Computed values

1. trisilylamine adsorbed on bare Ge(100), with buckled dimers (p(2×2)), molecularly adsorbed at 0.78 per nm²: r²SCAN+rVV10 (remark: at best metastable, as a reacted form is lower in r2SCAN+rVV10) shortest bond from adsorbate N to surface Ge 2.21 Å, largest change in Si-N bond length on adsorption 0.075 Å, largest change in Si-H bond length on adsorption -0.011 Å